r2SCAN+rVV10 gives a film of cubic NiAl(111) on perovskite GdGaO3(110) a shortest nearest-neighbor distance across the interface of 1.74 angstrom and an interface dipole of 0.17 eV.

r2SCAN+rVV10 gives a film of cubic Ir3Ge7(110) on cubic PbSe(110) a shortest nearest-neighbor distance across the interface of 2.51 angstrom and an interface dipole of 0.38 eV.

r2SCAN+rVV10 gives a film of hexagonal CrSi2(10-10) on orthorhombic GeSe(001) a shortest nearest-neighbor distance across the interface of 2.32 angstrom.

r2SCAN+rVV10 predicts that a film of hexagonal TaB2(10-11) on rhombohedral GeTe(11-20) has a shortest nearest-neighbor distance across the interface of 2.13 angstrom and an interface dipole of -0.23 eV.

r2SCAN+rVV10 predicts that a film of L10 NbIr(101) on c-BN(110) has a shortest nearest-neighbor distance across the interface of 2.09 angstrom and an interface dipole of -0.70 eV.

r2SCAN+rVV10 predicts that R-3m SrSn2As2(0001) on P-6m2 InSe(0001) has a shortest nearest-neighbor distance across the interface of 3.81 angstrom and an interface dipole of -0.51 eV.

r2SCAN+rVV10 predicts that a film of fcc Pd(110) on tetragonal SnO2(110) has a shortest nearest-neighbor distance across the interface of 2.08 angstrom and an interface dipole of -1.43 eV.

r2SCAN+rVV10 predicts that a film of pyrite-type PdAs2(100) on tetragonal Cu2CdSiTe4(001) has a shortest nearest-neighbor distance across the interface of 2.42 angstrom and an interface dipole of 0.46 eV.